Computed values

[DFT-r2SCAN] KIn5S8 (C2/m): distance to the convex hull = 0.0 meV/atom, cohesive energy Ec = 3.49 eV per atom, calculated density = 4.30 g/cm³
[DFT-r2SCAN] RbAsO2 (Pbcm): bulk/shear modulus ratio = 1.74, compressional wave velocity = 3.07 km s⁻¹, transverse elastic wave velocity vt = 1.75 km s⁻¹, average speed of sound = 1.94 km s⁻¹, Debye temperature = 214 K, amorphous limit of the lattice thermal conductivity = 0.50 W m⁻¹ K⁻¹
[DFT-r2SCAN] LaNiSi (I41md): lightness (L*) = 76, a* = 2, yellowness (b*) = 10, C* = 10
[r2SCAN shifted to the HSE06 gap] SrCF (C2/m): refractive index at 589 nm for light polarized at 40° to a = 1.64, refractive index for 589 nm light polarised parallel to the b-axis = 1.64, principal refractive index at 589 nm (axis inclined 35° to c) = 1.81